Calculated properties

## ordered Ga0.625Al0.375P0.25As0.75 (Pm)
r²SCAN+D4 results
calculated largest gap near EF: 1.550 eV
calculated electronic gap between occupied and empty levels: 1.550 eV

## LiGaI4 (lithium gallium iodide) (I-4)
HSE06 hybrid DFT results
calculated largest gap near EF: 3.832 eV
calculated electronic gap between occupied and empty levels: 3.832 eV

## ZnIn2SiO6 (R-3), tin-for-silicon substitution (Sn(Si)), 1-in-4 replacement
evGW@r²SCAN results
calculated largest gap near EF: 3.357 eV
calculated electronic gap between occupied and empty levels: 3.357 eV

## La2NiTiO6 (lanthanum nickel titanium oxide) (R-3), neutral oxygen-site vacancy (V(O)), 30-atom simulation cell
DFT (PBEsol) results
remark: not the ground state; doubtful
calculated largest gap near EF: 0.816 eV

## ordered Mg0.5Zn0.5O (C222), neutral oxygen-site vacancy (V(O)) (site 1 of 2), 24-atom simulation cell
r2SCAN meta-GGA results
calculated largest gap near EF: 2.278 eV
calculated electronic gap between occupied and empty levels: 2.278 eV
experiment: Mg0.5Zn0.5O (alloy): band gap = 4.5 eV (film)

## Cd3Zn4Se7 (R3), neutral Se vacancy (next to 2 Cd and 2 Zn), 28-atom cell
HSE06 hybrid DFT results
calculated largest gap near EF: 2.027 eV
calculated electronic gap between occupied and empty levels: 2.027 eV

## Ga3AlSiO8 (Cm)
DFT (PBEsol) results
calculated largest gap near EF: 2.975 eV
calculated electronic gap between occupied and empty levels: 2.975 eV

## HfSn2S2Se4 (P3m1), nitrogen-for-sulfur substitution (N(S)) (next to 3 Hf), 1-in-8 replacement
r²SCAN+D3(BJ) results
remark: doubtful: the moment doesn't fit the electron count, so bands are partly filled on this k-mesh
calculated largest gap near EF: 0.656 eV
calculated electronic gap between occupied and empty levels: 0.000 eV